Compound & Case & Theory & Remark & Result \\
\hline
manganese at the Σ5 (210)[001] symmetric tilt grain boundary in fcc copper & one solute atom per 0.86 nm² & r²SCAN & not checked against measurements & surface segregation energy from a substitutional site in bulk Cu, solute at its most stable site on either fracture surface (negative if bound) -0.22 eV \\
Ru-segregated Cu(001)/TiN(001) coincidence interface & one solute atom per 0.83 nm², matched at 13:9 surface cells, rotated by 33.7°, TiN strained by 1.5% and 1.5% & r²SCAN & not checked against measurements; an idealized interface, with no sites tried inside the TiN & free-surface segregation energy of a solute from a substitutional site in bulk Cu to the Cu fracture surface (negative if bound) 0.38 eV \\